| Crystal | Space group | Theory | States at the Fermi level per eV per atom of its element (Rh 4d) | States at the Fermi level per eV per atom of its element (Sn 5s) | States at the Fermi level per eV per atom of its element (Sn 5p) | States at the Fermi level per eV per atom of its element (Sb 5s) | States at the Fermi level per eV per atom of its element (Sb 5p) |
|---|---|---|---|---|---|---|---|
| Rh₄Sn₃Sb | Pm, #6 | r2SCAN | 0.44 | 0.052 | 0.37 | 0.044 | 0.40 |